First-principles data

## Pt2NiSn [No. 123]
DFT-r2SCAN results
ħω_p (intraband, unscreened): 2.05 eV
lowest principal unscreened plasma frequency: 1.82 eV
lowest plasmon excitation energy: 14.45 eV
Q_LSP (−ε′/ε″) at 633 nm: 0.10
solar absorptivity of the opaque material: 38 %
daylight transmittance of a 10 nm film: 14 %

## Sr10Al4Si6O [Immm]
DFT-r2SCAN results
ħω_p (intraband, unscreened): 1.28 eV
lowest principal unscreened plasma frequency: 0.22 eV
lowest plasmon excitation energy: 11.96 eV
solar absorptivity of the opaque material: 62 %
daylight transmittance of a 10 nm film: 33 %
spectral width of the indefinite-permittivity range: 0.25 eV

## Ti2Mn2Sn [Cmmm]
DFT-r2SCAN results
ħω_p (intraband, unscreened): 3.98 eV
lowest principal unscreened plasma frequency: 3.06 eV
lowest plasmon excitation energy: 14.96 eV
solar absorptivity of the opaque material: 43 %
daylight transmittance of a 10 nm film: 24 %
spectral width of the indefinite-permittivity range: 0.00 eV

## MgPd14Ga [P4/mmm]
DFT-r2SCAN results
ħω_p (intraband, unscreened): 4.66 eV
lowest principal unscreened plasma frequency: 4.21 eV
Q_LSP (−ε′/ε″) at 633 nm: 0.69
solar absorptivity of the opaque material: 29 %
daylight transmittance of a 10 nm film: 24 %
spectral width of the indefinite-permittivity range: 0.00 eV

## Ag3Zn4Ga [No. 123]
DFT-r2SCAN results
ħω_p (intraband, unscreened): 8.64 eV
lowest principal unscreened plasma frequency: 8.30 eV
lowest plasmon excitation energy: 10.65 eV
Q_LSP (−ε′/ε″) at 633 nm: 1.9
solar absorptivity of the opaque material: 15 %
daylight transmittance of a 10 nm film: 19 %

## TiPt12In3 [No. 123]
DFT-r2SCAN results
ħω_p (intraband, unscreened): 3.49 eV
lowest principal unscreened plasma frequency: 2.94 eV
lowest plasmon excitation energy: 23.24 eV
solar absorptivity of the opaque material: 38 %
daylight transmittance of a 10 nm film: 11 %
spectral width of the indefinite-permittivity range: 0.00 eV

## NaSrPd4 [F-43m]
DFT-r2SCAN results
ħω_p (intraband, unscreened): 3.84 eV
lowest plasmon excitation energy: 9.00 eV
Q_LSP (−ε′/ε″) at 633 nm: 0.45
solar absorptivity of the opaque material: 40 %
daylight transmittance of a 10 nm film: 30 %
interband ε2 averaged over 800–2500 nm: 30

## Pd6Zn5Si [No. 71]
DFT-r2SCAN results
ħω_p (intraband, unscreened): 6.00 eV
lowest principal unscreened plasma frequency: 5.05 eV
lowest plasmon excitation energy: 14.91 eV
Q_LSP (−ε′/ε″) at 633 nm: 0.94
solar absorptivity of the opaque material: 32 %
daylight transmittance of a 10 nm film: 45 %